| Crystal | System | Method | Remark | Result |
|---|---|---|---|---|
| HF adsorbate on a clean GaN(10-10) substrate | coverage 1.01 per nm², reacted: split into F (on Ga) and H (on N), 1 F-H bond opened | r2SCAN+rVV10 | - | shortest bond from adsorbate F to surface Ga 1.77 Å; shortest bond from adsorbate H to surface N 1.02 Å |
| atomic F adsorbed on GaAs(100)-(2×2), ending in As dimers with one H each | surface concentration 0.78E14 cm-2 | r2SCAN+rVV10 | a self-trapped state could be lower; the gap nearly closes, so it's sensitive to the cell and method | shortest bond from adsorbate F to surface Ga 1.85 Å |